crystal; symmetry; case; functional; remark; result
1T-NbSe2; P-3m1; Pb substituting for Nb, 25% Pb; GFN1-xTB (tight binding); doubtful: it relaxed to a cell whose proportions differ from the given one's by over 8%; density of states within about 0.4 eV of the Fermi level 1.212 states/eV per atom
YAl6; P4/nbm; -; GAM; -; density of states within about 0.4 eV of the Fermi level 0.328 states/eV per atom
L12 Pt3Al; -; -; DFT-HSE06; -; density of states within about 0.4 eV of the Fermi level 0.486 states/eV per atom
hexagonal ZrO; P-62m; Sc substituting for Zr (6-fold site), 5.56% Sc; DFT-r2SCAN; -; density of states within about 0.4 eV of the Fermi level 0.110 states/eV per atom
TaNbMo6; P4/mmm; -; DFT-r2SCAN; -; density of states within about 0.4 eV of the Fermi level 0.491 states/eV per atom
HfTe2; P-3m1; Ta substituting for Hf, under -2.4% of biaxial strain in the (0001) plane, 25% Ta; optB88-vdW; -; density of states within about 0.4 eV of the Fermi level 0.391 states/eV per atom
BaSr2Ag6; P6/mmm; neutral Ba-on-Sr antisite defect, 27-atom supercell; DFT-HSE06; -; density of states within about 0.4 eV of the Fermi level 0.345 states/eV per atom
Ag2AuNTe4; P-421m; -; r²SCAN+SOC; -; density of states within about 0.4 eV of the Fermi level 0.451 states/eV per atom
A15 Mo3Si; -; Cu dopant on a Si site, 1/8 substitution; r²SCAN+rVV10; -; density of states within about 0.4 eV of the Fermi level 0.447 states/eV per atom
alpha-SnO; P4/nmm; Co substituting for Sn, 1 in 16; rVV10; doubtful: the run may have ended in a false, metastable or unconverged electronic or spin state; "density of states within about 0.4 eV of the Fermi level 0.110 states/eV per atom; spin polarisation near the Fermi level -81.57 %; net spin moment of the cell 1.005 μB; largest spin moment on one atom 0.870 μB"
CaYSc2Se4; P2/m; neutral interstitial Y, 32-atom supercell; DFT-PBEsol; -; density of states within about 0.4 eV of the Fermi level 0.522 states/eV per atom
Ga4N2AsSb; P-4m2; -; DFT-PBEsol; doubtful; density of states within about 0.4 eV of the Fermi level 0.208 states/eV per atom
Ta5Nb2MoC8; C2/m; V substituting for Nb, 1 in 4; DFT-HSE06; -; density of states within about 0.4 eV of the Fermi level 0.278 states/eV per atom
Ta4MoSi3C8; P3m1; -; r²SCAN+SOC; -; density of states within about 0.4 eV of the Fermi level 0.400 states/eV per atom
LuCuCoP2; F222; -; DFT-r2SCAN; -; density of states within about 0.4 eV of the Fermi level 0.329 states/eV per atom
Y2ScGa9; P4/mmm; neutral missing Ga atom (site 1 of 4), 24-atom supercell; DFT-PBEsol; -; density of states within about 0.4 eV of the Fermi level 0.380 states/eV per atom
Au5InGe; P4/mmm; neutral In vacancy, 28-atom cell; DFT-r2SCAN; -; density of states within about 0.4 eV of the Fermi level 0.340 states/eV per atom
Y5RhAu4; P4/mmm; -; BLYP; -; density of states within about 0.4 eV of the Fermi level 0.686 states/eV per atom
Ti2Ta2AlC3; P3m1; -; HISS; -; density of states within about 0.4 eV of the Fermi level 0.214 states/eV per atom
ZnGa8Al2; Cmmm; -; DFT-r2SCAN; -; density of states within about 0.4 eV of the Fermi level 0.354 states/eV per atom
LaYFe2CSi2; Cm; -; DFT (LDA); -; density of states within about 0.4 eV of the Fermi level 0.531 states/eV per atom
WSiC2; R3m; neutral C vacancy (4-fold site), 28-atom cell; DFT (LDA); -; density of states within about 0.4 eV of the Fermi level 0.403 states/eV per atom
Zr2ZnN; R-3m; Ti dopant on a Zr site, 1/14 substitution; DFT-HSE06; -; density of states within about 0.4 eV of the Fermi level 0.350 states/eV per atom
YZr3Al8; P3m1; Ti substituting for Zr (next to 12 Al, 3 Y and 1 Zr), 16.7% Ti; DFT-r2SCAN; -; density of states within about 0.4 eV of the Fermi level 0.405 states/eV per atom